Formula; System; Method; Remark; Result
Bi adatom on free-standing phosphorene; -; HSE06; "a charge is only barely stable; such values missed their lab check"; "(−/0) charge transition level above the VBM 1.57 eV; (−/0) charge transition level below the CBM 0.03 eV; (0/-1) charge transition level relative to the vacuum level -3.89 eV"
entrance-channel complex of the gas-phase ScCl3 + Zn(C2H5)2 → Sc(C2H5)Cl2 + Zn(C2H5)Cl exchange reaction; singlet state; ωB97X-D3(BJ); -; "ΔS with respect to the free reactants at 298 K and 1 bar -180.1 J/(mol K); additional inter-reactant Sc–C bond distance 2.68 Å; Mayer bond order of the additional Sc–C bond between the two reactants 0.15; additional inter-reactant Cl–Zn bond distance 2.69 Å; Mayer bond order of the additional Cl–Zn bond between the two reactants 0.20; Hirshfeld fragment charge (first reactant) -0.22 e"
C2H4 on the Si-terminated IrSi(011) surface (axes b < a < c); -; rev-vdW-DF2; this method missed its lab check; "Ead (negative = bound) -1.16 eV; energy of formation from CH4(g) and H2(g) 1.19 eV"
perovskite BaSnO3; (110) film at +2% biaxial strain, space group Ibam; LDA; not checked against measurements; "strain energy with respect to the stress-free structure 50.9 meV per formula unit; ⟨σ∥⟩ (tension positive) 5.8 GPa"